Simulation summary

At the r2SCAN on r2SCAN+rVV10 geometries level, a surface N atom (bonded to 2 H, and to Si of the adsorbate; accepting an H bond from N, donating an H bond to N; 1.0 Å above the adsorbate-free surface's top heavy atom) beside reacted SiF2 (turned into F2H2NSi (with NH2 from the slab, on Si)) on (0001)-oriented β-Si3N4 with surface concentrations of 6.0 × 10¹⁴ NH2/cm² and 6.0 × 10¹⁴ NH/cm² (coverage = 0.67/nm2) (remark: other products may be lower) shows a N Bader charge (ground state) of -1.67 e and a Bader charge on N in the core-hole state, including the charge of the hole of -1.42 e.